DFT results

Crystal & Symmetry & Case & Theory & Remark & Result \\
\hline
CH3NC(CH3)NCH2 adsorbed on Ru(0001) & - & - & RPBE//rev-vdW-DF2 & the same calculation in rev-vdW-DF2 missed its lab check on binding energies & harmonic free energy of adsorption at 10 Pa (200 °C) -0.27 eV; harmonic free energy of adsorption at 10 Pa (300 °C) 0.02 eV; harmonic free energy of adsorption at 10 Pa (400 °C) 0.32 eV \\
clean (111)-oriented platinum surface & - & one impact of a neutral 6.8 eV Xe atom, incidence angle 30° from the surface normal, impact parameters 1.76 and 1.02 Å to two top-layer Pt atoms, slab at 0 K & r²SCAN molecular dynamics & not checked against measurements; one trajectory, not a mean & kinetic energy of the reflected Xe 2.75 eV; share of its energy that the reflected Xe keeps 40.5 %; exit angle of the reflected Xe (from the normal) 48 degrees; scattering angle of the reflected Xe (from its incident direction) 103 degrees \\
BN & F-43m & H in an interstitial position (H_i), charge 0, spin 1/2, about C3v symmetry, nucleus: N with 4 B at 1.55 to 1.56 Å, 3.66 Å from the atom with the most spin, mean of 3 alike & PBEsol on HSE06 geometries & - & isotropic ¹⁴N hyperfine coupling a 11.0 MHz; axial ¹⁴N hyperfine coupling b (A∥ = a + 2b) 0.42 MHz; quadrupole coupling eQVzz/h of ¹⁴N -0.21 MHz; net spin on the atom (in its Voronoi cell) 0.010 electrons \\
hcp Pb & P6_3/mmc & relaxed using the r2SCAN functional & PBEsol + Boltzmann transport with a constant mean free path & the same calculation in r2SCAN missed its lab check & apparent carrier density from the size of the mean Hall coefficient at 295 K 17.8 ×10²² cm⁻³; Hall mobility at 295 K per nm of mean free path 0.409 cm²/(V s) \\
low-density a-InGaZnO4 model with ρ = 5.24 g·cm⁻³ & - & O atom (bonded to 1 Ga and 2 Zn; 2.86 Å from the defect) at interstitial H (charge +1; as a hydroxyl; nearest metals Ga at 2.3 Å, Zn at 2.6 Å, Zn at 2.8 Å, Ga at 3.3 Å and In at 3.5 Å) & HSE06 on r²SCAN geometries & such values missed their lab check; a learned potential made the glass & quadrupole coupling C_Q of ¹⁷O 5.75 MHz \\
Cu (111), bare & - & reaction RuO4 → RuO3* + O* at a full inhibitor layer of 1-hexyne (bound by BuCCH → C6H9* + ½ H2; 6.1 per nm²), less one molecule per cell,, simulation cell cross-section 1.48 nm² & optB88-vdW//r²SCAN+rVV10 & not checked against measurements; from a constrained structure, not a true saddle & transition-state energy (relative to the separated reactants) -2.42 eV; activation barrier (from the adsorbed state) 0.45 eV; shift of the transition-state energy by the inhibitor (inhibited less uninhibited surface, each at its best site) -0.53 eV \\
cubic BAs & F-43m & Ge on B's site, charge +1, no free-carrier scattering, 1e20 defects/cm³ & r²SCAN + T-matrix and Boltzmann transport & this method missed its lab check on dopants that give free carriers & lattice thermal conductivity at 300 K (with only the defect's mass change) 232 W/(m K); lattice thermal conductivity at 300 K (with only the defect's force-constant change) 295 W/(m K) \\
LaPtSn & P-62m & r2SCAN structure & HSE06 + Boltzmann transport with a constant mean free path & the same calculation in r2SCAN missed its lab check; the mean Hall coefficient's sign depends on the scattering that is assumed; so anisotropic that a polycrystal's value can lie far from the mean & ordinary weak-field Hall coefficient at 295 K (negative if electron-like) (field along a) -2.46 ×10⁻¹⁰ m³/C; ordinary weak-field Hall coefficient at 295 K (negative if electron-like) (field along c) -5.86 ×10⁻¹⁰ m³/C; ordinary weak-field Hall coefficient at 295 K (negative if electron-like) (averaged over directions) -3.59 ×10⁻¹⁰ m³/C \\
the gas-phase ion-pair formation e⁻ + CH2FBr → CHFBr⁺ + H⁻ + e⁻ & - & - & r²SCAN-D4//ωB97X-D3(BJ) & not checked against measurements & thermochemical threshold energy at 0 K 11.70 eV \\
Si2=N• dangling bond near the Si2N2O/Si(001) interface & - & 4.6 Å into the amorphous Si2N2O from interface 1, total charge 0, reaction: N-H + H′2 → N-H′ + HH′ & r²SCAN+rVV10 + transition-state theory with a kT/h prefactor & one path at one site in one model; more than one step, with one saddle converged; not checked against measurements & log10 of the zero-point-corrected forward rate per second (at 125 °C) -5.9; log10 of the zero-point-corrected forward rate per second (at 400 °C) 2.0; log10 of the zero-point-corrected reverse rate per second (at 125 °C) -5.9; log10 of the zero-point-corrected reverse rate per second (at 400 °C) 2.0 \\
the gas-phase reaction InH2(NEt2) → InH + HNEt2 & - & - & CCSD(T)//PBE0-D3(BJ) & not checked against measurements & reaction enthalpy at 298 K 12.9 kJ/mol \\
P21/c-phase HfO2 with an uncompensated oxygen-vacancy concentration of 3.12% of oxygen sites & - & in its most stable orientation for a coherent match to the (111) plane of the polar polymorph under -2% biaxial strain, Hf32O62 supercell & r2SCAN & not checked against measurements; the monoclinic phase is strongly distorted & calculated band gap (counting any defect levels) 1.53 eV \\
lone W atom on a substrate-free pristine 1H-WSe2 single layer & - & - & RPBE on r²SCAN+rVV10 geometries & not checked against measurements; assumes that the spin changes freely; a lower state that displaces an atom of the sheet isn't counted & barrier to pass through the sheet from its deepest site 1.42 eV \\
e + GaF2(OH) → OH + GaF2+ + 2e (dissociative ionization, gas phase) & - & - & CCSD(T)//ωB97X-D3(BJ) & not checked against measurements & thermochemical threshold energy at 0 K 13.59 eV \\
Ru2YSi2 & I4/mmm & J ∥ [1-11] on (110), single crystal, Fuchs-Sondheimer-type diffuse surfaces with p = 0 & r²SCAN + a Boltzmann size-effect model & not checked against measurements; its bulk resistivity comes from a calculation that missed its lab check & thin-film resistivity at 295 K (5 nm thick) 22.2 μΩ cm; thin-film resistivity at 295 K (10 nm thick) 17.6 μΩ cm; thin-film resistivity at 295 K (20 nm thick) 15.2 μΩ cm \\
Ni2LaSi & R-3m & relaxed using the r2SCAN functional & PBEsol & - & ballistic conductance per area (across the (0001) plane) 0.407 ×10¹⁵ S/m²; ballistic conductance per area (across the (10-10) plane) 0.784 ×10¹⁵ S/m²; ballistic conductance per area (across the (11-20) plane) 0.765 ×10¹⁵ S/m²; ballistic conductance per area (across the (10-11) plane) 0.785 ×10¹⁵ S/m² \\
H/Si(111) & - & reaction BCl3(g) + H* → BCl2* + HCl(g) (exchange with a surface group; the two bonds swap partners) at a surface Si atom, slab area 1.15 nm² per cell & HSE06-D3(BJ)//r²SCAN+rVV10 with a ωB97M-V cluster correction & not checked against measurements & activation barrier (from the adsorbed state) 1.86 eV; transition-state energy (relative to the separated reactants) 1.55 eV; reverse barrier (from the adsorbed products) 1.16 eV; overall barrier (largest rise from any state to a later one, desorption included) 1.86 eV \\
amorphous Si4O5N2 with one added Li atom & - & most stable site in each amorphous cell, cell-averaged & HSE06 on r²SCAN geometries & not checked against measurements; a learned potential made the glass; charge or spin leaves the guest in some cells & transition level above valence band (+1/0) 3.44 eV \\
amorphous SiO2 (low density) & - & one N2 molecule, one amorphous cell, at the diffusion path's bottleneck, nearest atom 2.89 Å from its center in the gas-free matrix, minimum penetrant–matrix distance N–O 2.94 Å & r²SCAN on r²SCAN+rVV10 geometries & not checked against measurements; the glass is a bond-switching model; the top is approximate, as no saddle converged & barrier to permeation (highest point of the easiest path through the glass, relative to the free gas) 0.05 eV; barrier to diffusion (highest point of the easiest path through the glass, relative to the lowest site) 0.13 eV \\
Al2Cu & I4/mcm & pair of hydrogen and oxygen interstitials, theta phase, supercell of 96 atoms when defect-free & RPBE on rescaled r²SCAN geometries & not checked against measurements; only an order of magnitude, with no vibrational entropy & log10 of the equilibrium pairing constant (the pairs' concentration over the product of the lone atoms', all per host atom, in dilute solution at 100 °C) 1.8; log10 of the equilibrium pairing constant (the pairs' concentration over the product of the lone atoms', all per host atom, in dilute solution at 400 °C) 1.5 \\
bare NiAl(110) & - & intact adsorbed NMe3, coverage 1.08 per nm² & r²SCAN on r²SCAN+rVV10 geometries & - & work function with the adsorbate 3.53 eV \\
C2H4 on the rutile SnO2(110) facet, hydroxylated with 4.7 terminal and 4.7 bridging OH per nm² & - & intact molecule, surface coverage 0.78 nm^-2 & HSE06-D3//r²SCAN+rVV10 & not checked against measurements; depends on the slab's thickness & adsorption energy (negative if bound) -0.32 eV \\
substitutional nitrogen impurity (N_O) in amorphous In-Ga-Zn-O of composition In:Ga:Zn = 4:2:3 & - & O site with d(O–Ga) = 1.85 Å and d(O–In) = 2.09, 2.14 Å in the defect-free cell, ε_F at CBM, μ = ½E(N2) and ½E(O2) & r2SCAN & a learned potential made the glass; not checked against measurements, and a related check on crystals missed; one site in one model & formation energy (charge +1) 5.58 eV \\
[Ga(C10H12N2O8)]- (solvent: water) & - & distorted octahedral, singlet, ligand bound by 2 amine N and 4 carboxyl O; ligand, in any protonation state: ethylenediaminetetraacetate & B3LYP-D4/C-PCM with no outer waters & - & zero-point energy 630.5 kJ/mol; coordination number of Ga 6 \\
amorphous InGaZnO_x (In/Ga/Zn molar ratio 4/1/1) & - & Zn atom (bonded to 3 O at 1.90 to 1.92 Å), quenched, defect-free, sample ID 2 & r2SCAN & such values missed their lab check; a learned potential made the glass & quadrupole coupling C_Q of ⁶⁷Zn 50.8 MHz; field-gradient asymmetry η 0.24 \\
amorphous In-Ga-O with In:Ga = 1:1 & - & Ga atom (bonded to 5 O; 3.86 Å from the defect) at an O vacancy (charge 0; the missing O was bonded to 3 In; nearest metals In at 1.7 Å, In at 1.9 Å, In at 2.6 Å, Ga at 3.4 Å and Ga at 3.5 Å) & LAK on r²SCAN geometries & such values missed their lab check; a learned potential made the glass & quadrupole coupling C_Q of ⁷¹Ga 18.8 MHz \\
alpha-Al2O3 & R-3c & interstitial O, net spin 0 μB at charge 0 and 1 μB at charge -1 & r2SCAN & one charge is never the lowest (negative U) & mass-weighted displacement ΔQ between the charge states (0/-1) 2.69 amu^½ Å; largest displacement of an atom between the charge states (0/-1) 0.30 Å \\
zinc-blende GaP & F-43m & interstitial P, charge -1, atom: Ga with 4 P at 2.25 to 2.38 Å, 2.2 Å from the defect & HSE06 ΔSCF on r²SCAN geometries & such values missed their lab check, which had only other elements & core-level Ga 2p binding-energy shift (relative to the perfect crystal) -0.66 eV \\
reorganized amorphous Si3N4 surface with NH2 and NH terminations after HCl adsorption to a coverage of 3.4 nm⁻² & - & reaction HCl(g) → HCl(surface, split or whole), 1.16 nm^2 surface supercell & r²SCAN+rVV10 & not checked against measurements; a rebuilt layer, which a real surface needn't reach; its edge-sharing tetrahedra may be unusually reactive; one patch of a glass that a learned potential made & mean reaction energy (from zero up to this coverage) -1.69 eV; mean reaction energy (from 1.7 per nm² up to this coverage) -1.50 eV \\
octafluorocyclobutane adsorbed on bare anatase TiO2(101) & - & intact molecule, surface coverage 0.86 nm^-2 & r²SCAN+rVV10 & not checked against measurements & adsorption energy (negative if bound) -0.51 eV \\
O at the Σ5 (210)[001] symmetric tilt grain boundary in fcc Ir & - & interstitial, 1.21 solute atoms per nm² & LAK + Landauer transport & the same calculation in r2SCAN missed its lab check on pure metals' clean boundaries; may not be converged & specific resistance added to the clean boundary's 0.078 fΩ m²; specific resistance 0.565 fΩ m²; mean electron reflection probability 53.3 %; Landauer conductance per area 0.9433 ×10¹⁵ S/m² \\
initially bare Mo(110), after adsorbing 1.2 F per nm² & - & 0.84 nm² cell & r²SCAN+rVV10 & this method missed its lab check on level shifts & work function 4.67 eV; change in work function from the unmodified surface 0.01 eV \\